At the optB88-vdW level, the BaPb3(0001) surface in R-3m, #166 (5.7 Å film) (remark: doubtful: it includes the strain energy of another functional's geometry) shows a surface energy of 0.42 J/m².
At the DFT-PBEsol level, ZnCdHg6S4Te2Se2 in Cm, #8 shows a computed band gap of 0.00 eV.
According to DFT-PBEsol, a substitutional copper impurity at the nickel site (Cu_Ni) in L12 Ni3Sn in Pm-3m, #221 (1 in 24) has a lattice constant a of 3.682 Å, a mean distance from the doped site to its 12 nearest neighbours of 2.613 Å and a change in volume per atom of 0.326 %.
According to WC, Sn substituting for Ta in LiTaO3 in Cmcm (1 in 6) has a net spin moment of the cell of 1 μB and a largest spin moment on one atom of 0.366 μB.
At the DFT-r2SCAN level, FrKCl2 in R-3m, #166 (remark: doubtful) shows a hole mass (harmonic mean over directions) of 1.637 m_e.
According to DFT-r2SCAN, the LaYP2(10-10) surface in R-3m, #166 (10.6 Å film) has an electron affinity of 3.23 eV.
According to DFT-HSE06, the (010) surface of Sr2CuGe2 in C2/m (8.7 Å film) has a work function of 2.70 eV.
At the DFT-r2SCAN level, a neutral V-on-Cr antisite in V2CrMn in Fm-3m (32-atom cell) shows a density of states within about 0.4 eV of the Fermi level of 0.659 states/eV per atom.